1. InGaZnO4 with an amorphous structure, O atom (bonded to 1 Ga and 2 Zn; 3.66 Å from the defect) at interstitial H (charge -1; as a hydroxyl; nearest metals Ga at 2.2 Å, Zn at 2.3 Å, Ga at 2.7 Å, Ga at 2.7 Å and In at 3.0 Å): r2SCAN meta-GGA (remark: not checked against measurements; a learned potential made the glass; metals trap two of the electrons, and in HSE06 such forms are almost never as stable as charge +1; without the cell's charged background, about 0.2 eV higher per unit of positive charge; with the core hole its sign may differ) initial-state O 1s binding energy relative to the average for oxygen in the defect-free film -0.50 eV, O 1s binding energy shift without final-state effects, relative to the same atom in the absence of the defect 0.05 eV
2. a-In–Ga–Zn–O with cation ratio In:Ga:Zn = 3:1:2, O atom (bonded to 2 In and 1 Zn; 3.20 Å from the defect) at an O vacancy (charge 0; the missing O was bonded to 4 In; nearest metals In at 1.7 Å, In at 2.1 Å, In at 2.2 Å, In at 2.4 Å and Ga at 3.4 Å): r2SCAN meta-GGA (remark: not checked against measurements; a learned potential made the glass; includes a lasting rearrangement of the glass; with the core hole its sign may differ) initial-state O 1s binding energy relative to the average for oxygen in the defect-free film 0.17 eV, O 1s binding energy shift without final-state effects, relative to the same atom in the absence of the defect 0.06 eV
3. a-In–Ga–Zn–O with cation ratio In:Ga:Zn = 2:1:1, O atom (bonded to 1 In, 1 Ga and 2 Zn; 3.88 Å from the defect) at an O vacancy holding one H (charge +1; as H on metal; the missing O was bonded to 2 Ga and 1 Zn; nearest metals Ga at 1.9 Å, Zn at 1.9 Å, Ga at 2.4 Å, Ga at 2.4 Å and Ga at 3.4 Å): r2SCAN meta-GGA (remark: not checked against measurements; a learned potential made the glass; without the cell's charged background, about 0.2 eV higher per unit of positive charge; with the core hole its sign may differ) initial-state O 1s binding energy relative to the average for oxygen in the defect-free film 0.08 eV, O 1s binding energy shift without final-state effects, relative to the same atom in the absence of the defect 0.03 eV
4. a-In–Ga–Zn–O with cation ratio In:Ga:Zn = 1:1:2, O atom (bonded to 4 Zn; 3.32 Å from the defect) at an O vacancy (charge 0; the missing O was bonded to 1 Ga and 3 Zn; nearest metals Ga at 1.4 Å, Zn at 1.7 Å, Zn at 2.0 Å, Zn at 2.2 Å and In at 2.9 Å): r2SCAN meta-GGA (remark: not checked against measurements; a learned potential made the glass; with the core hole its sign may differ) initial-state O 1s binding energy relative to the average for oxygen in the defect-free film 0.07 eV, O 1s binding energy shift without final-state effects, relative to the same atom in the absence of the defect 0.07 eV
5. a-Ga-Zn-O (cation ratio Ga:Zn = 5:1), O atom (neighbours Ga at 1.82 Å (which has 5 O), Ga at 1.83 Å (5 O), Zn at 1.97 Å (4 O); 2.44 Å from the defect) at an O vacancy holding two H (charge 0; as two H on metals; the missing O was bonded to 2 Ga and 2 Zn; nearest metals Zn at 1.8 Å, Ga at 2.0 Å, Ga at 2.1 Å, Zn at 2.3 Å and Ga at 3.3 Å): r2SCAN meta-GGA (remark: not checked against measurements; a learned potential made the glass; with the core hole its sign may differ) initial-state O 1s binding energy relative to the average for oxygen in the defect-free film -0.49 eV, O 1s binding energy shift without final-state effects, relative to the same atom in the absence of the defect -0.58 eV
6. In2O3 with an amorphous structure, O atom (bonded to 4 In; 2.71 Å from the defect) at an O vacancy (charge +2; the missing O was bonded to 4 In; nearest metals In at 1.9 Å, In at 2.3 Å, In at 2.6 Å, In at 2.8 Å and In at 3.0 Å): r2SCAN meta-GGA (remark: not checked against measurements; a learned potential made the glass; without the cell's charged background, about 0.2 eV higher per unit of positive charge; with the core hole its sign may differ) initial-state O 1s binding energy relative to the average for oxygen in the defect-free film 0.39 eV, O 1s binding energy shift without final-state effects, relative to the same atom in the absence of the defect 0.09 eV
7. a-In-Zn-O (cation ratio In:Zn = 1:1), O atom (bonded to 3 In; to 3 In and 1 Zn without the defect; 1.94 Å from the defect) at an O vacancy (charge +2; the missing O was bonded to 4 In; nearest metals In at 1.8 Å, In at 2.3 Å, In at 2.7 Å, In at 2.7 Å and In at 3.4 Å): r2SCAN meta-GGA (remark: not checked against measurements; a learned potential made the glass; the structure isn't a minimum in HSE06; includes a lasting rearrangement of the glass; without the cell's charged background, about 0.2 eV higher per unit of positive charge; with the core hole its sign may differ) initial-state O 1s binding energy relative to the average for oxygen in the defect-free film -0.01 eV, O 1s binding energy shift without final-state effects, relative to the same atom in the absence of the defect -0.12 eV
8. a-In–Ga–Zn–O with cation ratio In:Ga:Zn = 3:1:1, O atom (bonded to 1 In and 2 Ga; to 1 In, 1 Ga and 1 Zn without the defect; 2.66 Å from the defect) at an O vacancy holding two H (charge 0; as two H on metals; the missing O was bonded to 2 In and 2 Zn; nearest metals Zn at 1.9 Å, In at 2.2 Å, Zn at 2.5 Å, In at 2.5 Å and Zn at 3.0 Å): r2SCAN meta-GGA (remark: not checked against measurements; a learned potential made the glass; with the core hole its sign may differ) initial-state O 1s binding energy relative to the average for oxygen in the defect-free film 0.06 eV, O 1s binding energy shift without final-state effects, relative to the same atom in the absence of the defect -0.18 eV
9. a-In–Ga–Zn–O with cation ratio In:Ga:Zn = 1:3:2, O atom (bonded to 2 Ga and 1 Zn; 3.51 Å from the defect) at interstitial H (charge -1; as a hydroxyl; nearest metals Ga at 2.4 Å, In at 2.7 Å, In at 2.8 Å, Ga at 3.1 Å and Zn at 3.4 Å): r2SCAN meta-GGA (remark: not checked against measurements; a learned potential made the glass; metals trap two of the electrons, and in HSE06 such forms are almost never as stable as charge +1; without the cell's charged background, about 0.2 eV higher per unit of positive charge; with the core hole its sign may differ) initial-state O 1s binding energy relative to the average for oxygen in the defect-free film 0.17 eV, O 1s binding energy shift without final-state effects, relative to the same atom in the absence of the defect 0.12 eV
10. a-In–Ga–Zn–O with cation ratio In:Ga:Zn = 4:2:3, O atom (neighbours Ga at 1.84 Å (which has 4 O), Ga at 1.84 Å (4 O), Zn at 1.99 Å (4 O)), melt-quench model no. 3, without defects: r2SCAN meta-GGA (remark: not checked against measurements; a learned potential made the glass) initial-state O 1s binding energy relative to the average for oxygen in the defect-free film 0.44 eV
11. a-In-Ga-O (cation ratio In:Ga = 1:1), O atom (bonded to 1 In and 2 Ga; 3.16 Å from the defect) at interstitial H (charge -1; as H on metal; nearest metals In at 1.9 Å, In at 2.0 Å, Ga at 2.6 Å, In at 2.9 Å and Ga at 3.4 Å): r2SCAN meta-GGA (remark: not checked against measurements; a learned potential made the glass; usually not the lowest form at this charge; includes a lasting rearrangement of the glass; without the cell's charged background, about 0.2 eV higher per unit of positive charge; with the core hole its sign may differ) initial-state O 1s binding energy relative to the average for oxygen in the defect-free film 0.15 eV, O 1s binding energy shift without final-state effects, relative to the same atom in the absence of the defect 0.15 eV
12. Ga2O3 with an amorphous structure, O atom (bonded to 3 Ga; 3.69 Å from the defect) at interstitial H (charge +1; as a hydroxyl; nearest metals Ga at 2.3 Å, Ga at 2.3 Å, Ga at 2.8 Å, Ga at 2.8 Å and Ga at 3.2 Å): r2SCAN meta-GGA (remark: not checked against measurements; a learned potential made the glass; without the cell's charged background, about 0.2 eV higher per unit of positive charge; with the core hole its sign may differ) initial-state O 1s binding energy relative to the average for oxygen in the defect-free film 0.30 eV, O 1s binding energy shift without final-state effects, relative to the same atom in the absence of the defect -0.11 eV
13. amorphous In-Ga-Zn oxide (In:Ga:Zn = 2:1:3), O atom (bonded to 2 In and 2 Zn; to 1 In and 3 Zn without the defect; 3.04 Å from the defect) at an O vacancy holding one H (charge +1; as H on metal; the missing O was bonded to 1 In and 2 Zn; nearest metals Zn at 2.0 Å, Zn at 2.2 Å, In at 2.5 Å, Zn at 3.0 Å and In at 3.1 Å): r2SCAN meta-GGA (remark: not checked against measurements; a learned potential made the glass; without the cell's charged background, about 0.2 eV higher per unit of positive charge; with the core hole its sign may differ) initial-state O 1s binding energy relative to the average for oxygen in the defect-free film -0.74 eV, O 1s binding energy shift without final-state effects, relative to the same atom in the absence of the defect 0.28 eV
14. a-In–Ga–Zn–O with cation ratio In:Ga:Zn = 3:2:1, O atom (bonded to 3 In and 1 Zn; 2.48 Å from the defect) at interstitial H (charge -1; as H on metal; nearest metals Ga at 1.8 Å, In at 2.0 Å, Zn at 2.4 Å, In at 2.5 Å and Ga at 2.8 Å): r2SCAN meta-GGA (remark: not checked against measurements; a learned potential made the glass; usually not the lowest form at this charge; includes a lasting rearrangement of the glass; without the cell's charged background, about 0.2 eV higher per unit of positive charge; with the core hole its sign may differ) initial-state O 1s binding energy relative to the average for oxygen in the defect-free film 0.14 eV, O 1s binding energy shift without final-state effects, relative to the same atom in the absence of the defect -0.01 eV
15. amorphous In-Ga-Zn oxide (In:Ga:Zn = 1:1:4), O atom (neighbours Ga at 1.89 Å (which has 4 O), Zn at 1.96 Å (4 O), Zn at 2.04 Å (4 O), Zn at 2.09 Å (5 O); 2.46 Å from the defect) at an O vacancy (charge +2; the missing O was bonded to 1 In and 3 Zn; nearest metals Zn at 2.0 Å, Zn at 2.3 Å, In at 2.4 Å, Zn at 2.6 Å and Zn at 3.3 Å): r2SCAN meta-GGA (remark: not checked against measurements; a learned potential made the glass; without the cell's charged background, about 0.2 eV higher per unit of positive charge; with the core hole its sign may differ) initial-state O 1s binding energy relative to the average for oxygen in the defect-free film 0.58 eV, O 1s binding energy shift without final-state effects, relative to the same atom in the absence of the defect 1.05 eV
16. amorphous In-Ga-Zn oxide (In:Ga:Zn = 1:2:1), O atom (neighbours Ga at 1.90 Å (which has 4 O), Zn at 1.99 Å (4 O), In at 2.13 Å (6 O), In at 2.20 Å (6 O)), defect-free, quenched sample 4: r2SCAN meta-GGA (remark: not checked against measurements; a learned potential made the glass) initial-state O 1s binding energy relative to the average for oxygen in the defect-free film 0.58 eV
17. amorphous In-Ga oxide (In:Ga = 1:2), O atom (bonded to 1 In and 2 Ga; 3.76 Å from the defect) at an O vacancy holding two H (charge +2; as one H on metal and a hydroxyl; the missing O was bonded to 4 Ga; nearest metals Ga at 1.8 Å, Ga at 2.0 Å, Ga at 2.2 Å, Ga at 2.2 Å and Ga at 3.3 Å): r2SCAN meta-GGA (remark: not checked against measurements; a learned potential made the glass; without the cell's charged background, about 0.2 eV higher per unit of positive charge; with the core hole its sign may differ) initial-state O 1s binding energy relative to the average for oxygen in the defect-free film 0.41 eV, O 1s binding energy shift without final-state effects, relative to the same atom in the absence of the defect 0.57 eV
18. amorphous In-Zn oxide (In:Zn = 1:3), O atom (bonded to 1 In and 3 Zn; to 1 In and 4 Zn without the defect; 2.43 Å from the defect) at an O vacancy (charge 0; the missing O was bonded to 2 In and 2 Zn; nearest metals Zn at 1.5 Å, In at 1.9 Å, In at 2.4 Å, Zn at 2.6 Å and Zn at 3.0 Å): r2SCAN meta-GGA (remark: not checked against measurements; a learned potential made the glass; it may ionize in a larger cell; includes a lasting rearrangement of the glass; with the core hole its sign may differ) initial-state O 1s binding energy relative to the average for oxygen in the defect-free film -0.13 eV, O 1s binding energy shift without final-state effects, relative to the same atom in the absence of the defect 0.02 eV
19. amorphous In-Ga-Zn oxide (In:Ga:Zn = 5:1:3), O atom (bonded to 3 In and 1 Zn; 3.84 Å from the defect) at interstitial H (charge -1; as a hydroxyl; nearest metals Zn at 2.6 Å, In at 2.8 Å, In at 2.9 Å, In at 3.1 Å and In at 3.1 Å): r2SCAN meta-GGA (remark: not checked against measurements; a learned potential made the glass; metals trap two of the electrons, and in HSE06 such forms are almost never as stable as charge +1; includes a lasting rearrangement of the glass; without the cell's charged background, about 0.2 eV higher per unit of positive charge; with the core hole its sign may differ) initial-state O 1s binding energy relative to the average for oxygen in the defect-free film 0.22 eV, O 1s binding energy shift without final-state effects, relative to the same atom in the absence of the defect -0.20 eV
20. amorphous In-Ga oxide (In:Ga = 3:1), O atom (bonded to 3 In and 1 Ga; 3.30 Å from the defect) at an O vacancy (charge +2; the missing O was bonded to 3 In; nearest metals In at 2.3 Å, In at 2.4 Å, In at 2.5 Å, In at 2.8 Å and Ga at 3.7 Å): r2SCAN meta-GGA (remark: not checked against measurements; a learned potential made the glass; without the cell's charged background, about 0.2 eV higher per unit of positive charge; with the core hole its sign may differ) initial-state O 1s binding energy relative to the average for oxygen in the defect-free film 0.22 eV, O 1s binding energy shift without final-state effects, relative to the same atom in the absence of the defect 0.21 eV
21. a-In–Ga–Zn–O with cation ratio In:Ga:Zn = 10:1:1, O atom (bonded to 4 In; 2.89 Å from the defect) at an O vacancy holding two H (charge 0; as two H on metals; the missing O was bonded to 4 In; nearest metals In at 2.1 Å, In at 2.2 Å, In at 2.3 Å, In at 2.3 Å and In at 3.4 Å): r2SCAN meta-GGA (remark: not checked against measurements; a learned potential made the glass; with the core hole its sign may differ) initial-state O 1s binding energy relative to the average for oxygen in the defect-free film 0.21 eV, O 1s binding energy shift without final-state effects, relative to the same atom in the absence of the defect 0.03 eV
22. a-In–Ga–Zn–O with cation ratio In:Ga:Zn = 5:1:6, O atom (bonded to 2 In, 1 Ga and 1 Zn; 3.50 Å from the defect) at an O vacancy (charge +2; the missing O was bonded to 2 In and 2 Zn; nearest metals Zn at 2.3 Å, In at 2.4 Å, Zn at 2.5 Å, In at 2.6 Å and Zn at 3.0 Å): r2SCAN meta-GGA (remark: not checked against measurements; a learned potential made the glass; without the cell's charged background, about 0.2 eV higher per unit of positive charge; with the core hole its sign may differ) initial-state O 1s binding energy relative to the average for oxygen in the defect-free film 0.60 eV, O 1s binding energy shift without final-state effects, relative to the same atom in the absence of the defect -0.04 eV
23. amorphous In-Zn oxide (In:Zn = 1:5), O atom (bonded to 1 In and 3 Zn; 2.52 Å from the defect) at an O vacancy holding two H (charge 0; as two H on metals; the missing O was bonded to 3 In; nearest metals In at 2.0 Å, In at 2.3 Å, In at 2.8 Å, Zn at 3.5 Å and Zn at 3.6 Å): r2SCAN meta-GGA (remark: not checked against measurements; a learned potential made the glass; with the core hole its sign may differ) initial-state O 1s binding energy relative to the average for oxygen in the defect-free film 0.11 eV, O 1s binding energy shift without final-state effects, relative to the same atom in the absence of the defect -0.29 eV
24. a-In–Ga–Zn–O with cation ratio In:Ga:Zn = 2:3:1, O atom (bonded to 2 In and 1 Ga; 2.66 Å from the defect) at interstitial H (charge -1; as a hydroxyl; nearest metals Zn at 2.4 Å, In at 2.5 Å, In at 2.5 Å, In at 2.6 Å and In at 2.9 Å): r2SCAN meta-GGA (remark: not checked against measurements; a learned potential made the glass; metals trap two of the electrons, and in HSE06 such forms are almost never as stable as charge +1; includes a lasting rearrangement of the glass; without the cell's charged background, about 0.2 eV higher per unit of positive charge; with the core hole its sign may differ) initial-state O 1s binding energy relative to the average for oxygen in the defect-free film -0.43 eV, O 1s binding energy shift without final-state effects, relative to the same atom in the absence of the defect -0.37 eV